First-principles data

Within LAK + Landauer transport, Si at the Σ13 (431)[-111] symmetric tilt grain boundary in bcc Mo (substituting for Mo, 0.99 solute atoms per nm²) (remark: the same calculation in r2SCAN missed its lab check on pure metals' clean boundaries; may not be converged) is found to have a solute-induced increase in specific grain boundary resistance of 0.081 fΩ m², a specific resistance of 0.944 fΩ m², a R̄ of 51.8 % and a Landauer conductance per unit area of 0.5492 ×10¹⁵ S/m².
sulfur at the Σ5 [001](210) symmetrical tilt grain boundary in fcc copper (substitutional at Cu site, 1.17 solute atoms/nm²) was studied in PBEsol + Landauer transport (remark: the same calculation in r2SCAN missed its lab check on pure metals' clean boundaries; may not be converged), where its solute-induced increase in specific grain boundary resistance equals 0.175 fΩ m², its specific resistance equals 0.314 fΩ m², its R̄ equals 26.7 % and its Landauer conductance per unit area equals 0.8492 ×10¹⁵ S/m².